[r²SCAN+rVV10] K2PdVSe4 (No. 70): formation energy = -0.97 eV/atom
[r²SCAN+rVV10] C18H10Cl2N2O4 (P21/c): formation energy = -0.18 eV/atom
[r2SCAN meta-GGA] BaGaSn (No. 156): formation energy = -0.66 eV/atom
[r²SCAN+rVV10] K2ErBiTe4 (No. 10): formation energy = -1.18 eV/atom
[r²SCAN+rVV10] Sn2GeTe3 (No. 71): formation energy = -0.18 eV/atom
[r²SCAN+rVV10] Ba3Sr3Sb2P4 (P-62m): formation energy = -1.22 eV/atom
[r2SCAN meta-GGA] La2OsPtP2O2 (No. 115): formation energy = -2.09 eV/atom
[r2SCAN meta-GGA] Zr2Rh5GaB2 (P4/mbm): formation energy = -0.87 eV/atom
[r2SCAN meta-GGA] NaIn(BF4)2 (No. 147): formation energy = -2.94 eV/atom
[r2SCAN meta-GGA] La2YPdPt2Sn3 (Amm2): formation energy = -1.10 eV/atom
[r2SCAN meta-GGA] Ac2Al2Ge (No. 63): formation energy = -0.63 eV/atom
[r2SCAN meta-GGA] Hf4GaSnN2 (P-6m2): formation energy = -1.15 eV/atom
[r2SCAN meta-GGA] Na2Mn2CrS6 (No. 12): formation energy = -1.08 eV/atom
[r2SCAN meta-GGA] CaLa3Ir (No. 5): formation energy = -0.40 eV/atom
[r2SCAN meta-GGA] Na4AgAuAs2 (No. 12): formation energy = -0.54 eV/atom
[r2SCAN meta-GGA] VRh2Pt4 (C2/m): formation energy = -0.31 eV/atom